Computed values

We ran DFT (PBEsol) on Zn2Al3GaSe8 (space group R-3m) and found that its bulk modulus is 73 GPa. We ran HSE06 hybrid DFT on cubic Ir6Y2B (space group Fm-3m) and found that its bulk modulus is 248 GPa. We ran DFT (PBEsol) on cubic Y4CaSrO8 (space group F-43m) and found that its bulk modulus is 119 GPa. We ran PET-OMat-S (machine-learned potential) on tetragonal NiIr3 (space group P4/mmm) and found that its bulk modulus is 294 GPa. When half-Heusler CoNbGe is calculated with r2SCAN meta-GGA, the bulk modulus is 197 GPa. When orthorhombic Co2IrW (space group Cmcm) is calculated with DFT (PBEsol), the bulk modulus is 329 GPa. When tetragonal Cr4Mo (space group I4/m) is calculated with DFT (PBEsol), the bulk modulus is 276 GPa. We ran SevenNet-l3i5 (machine-learned potential) on rhombohedral Ni9Ca2Sr (space group R-3m) and found that its bulk modulus is 102 GPa. We ran MACE-MPA-0+D3(BJ) (machine-learned potential) on rhombohedral Ir4Sb4TeS3 (space group R3) and found that its bulk modulus is 161 GPa. We ran DFT (PBEsol) on tetragonal AlZn2CaSi (space group I-4m2) and found that its bulk modulus is 72 GPa. We ran MACE-MPA-0 (machine-learned potential) on Ba2AlSiP (space group P21/m) and found that its bulk modulus is 37 GPa. When tetragonal CuSc2Mg2 (space group I4/mmm) is calculated with PET-OMAD-S (machine-learned potential), the bulk modulus is 54 GPa.